First-principles data

According to LAK on r²SCAN geometries, an In atom (bonded to 6 O at 2.12 to 2.55 Å) in In-Ga-O in the amorphous phase (In:Ga at. ratio 1:1) (no defects, quench #1) (remark: such values missed their lab check, which had only other elements; a learned potential made the glass) has a QCC C_Q for In-115 of -197 MHz. According to transition-state theory on r²SCAN+rVV10, a single Mo adatom on a coherently strained Pd bilayer on a substrate of Ru(0001) (remark: not checked against measurements; functionals disagree on its spin; the added element's arrangement is assumed; only a scale, as the barrier is under 3 kT) has a hopping rate per path in the easiest direction at 250 °C of 2.1e+11 s⁻¹ and a hopping rate per path in the easiest direction at 400 °C of 3.6e+11 s⁻¹. At the HSE06 on r²SCAN geometries level, an In atom (bonded to 5 O; 3.94 Å from the defect) at interstitial H (charge -1; as H on metal; nearest metals In at 1.8 Å, In at 2.0 Å, In at 2.5 Å, In at 3.3 Å and In at 3.7 Å) in am-In₂O₃ (remark: such values missed their lab check, which had only other elements; a learned potential made the glass; usually not the lowest form at this charge; the sign means little, as η is near 1) shows a QCC C_Q for In-115 of 180 MHz. According to r2SCAN meta-GGA, S in place of Ni at the Σ = 5 (210) symmetric tilt grain boundary (tilt axis [001]) in fluorite NiSi₂ (ground-state solute position, one solute per 1.30 nm² of boundary) has a minimum S-Si distance from the solute of 2.14 Å and a Voronoi atomic volume of segregated S of 17.5 Å3. According to ωB97X-D3(BJ), gaseous MoO(acac)2 (name: bis(acetylacetonato)oxomolybdenum) has a Hirshfeld charge of the molybdenum atom of 0.67 e, a Hirshfeld charge on the terminal O atom bonded to the central Mo of -0.37 e and a Hirshfeld charge on each acetylacetonato ligand of -0.15 e. At the r²SCAN-D4//PBE0-D3(BJ) level, the gas-phase reaction MoCl4(PMe3)2 + H2 → MoHCl3(PMe3)2 + HCl (remark: not checked against measurements; oxidative addition wasn't searched) shows an apparent enthalpy barrier of the single step at 298 K, relative to infinitely separated reactants of 112.6 kJ mol⁻¹. According to r2SCAN meta-GGA, As-site-doped GaAs (F-43m) with 3.4×10²⁰ S atoms per cm³ (1.56% of that sublattice) (periodic dopants in the neutral charge state, lattice vectors of the r2SCAN-relaxed undoped host, spin-orbit effects omitted) (remark: not checked against measurements) has a height of the Fermi level above the conduction band bottom for rigid-band doping of the pure crystal to the same free-electron density of 0.624 eV and a DOS(EF) of the pristine host under equivalent rigid-band electron doping of 2.4e+21 per eV per cm³. According to DD-RSH-CAM, a Na interstitial defect in α-quartz silica (remark: a lower state may be missing; a further charge may be stable; this method missed its lab check) has a maximum stable charge state of 1 e and a minimum stable charge q_min of 0.00 e.